{"formula": "bare monoclinic-phase ZrO2 (-111) substrate", "case": "surface Zr atom (bonded to 6 O, and to Cl of the adsorbate; 1.3 Å below the adsorbate-free surface's top heavy atom; one of 3 alike) beside intact adsorbed TiCl4, surface concentration Γ = 0.75 nm⁻²", "xc": "r²SCAN on r²SCAN+rVV10 geometries", "Bader atomic charge q(Zr) in the electronic ground state [e]": 2.63, "Zr Bader charge (core-hole state, incl. hole charge) [e]": 2.66, "range of initial-state Zr 3d5/2 core-level shifts among like atoms (max − min) [eV]": 0.25}
{"formula": "Si(111), with one OH on each top Si atom", "case": "Zr atom (in Cl3Zr; bonded to 3 Cl, and to 3 O of the surface) of reacted ZrCl4 (split into Cl3Zr (on O) and Cl (with no bond to the surface)), coverage 0.87 per nm²", "xc": "r²SCAN on r²SCAN+rVV10 geometries", "remark": "an idealized termination; other products may be lower", "Bader atomic charge q(Zr) in the electronic ground state [e]": 2.50}